DFT results

tetragonal ZnSi3As2 (I-4m2, no. 119) / r2SCAN+D4 / calculated bandgap 0.15 eV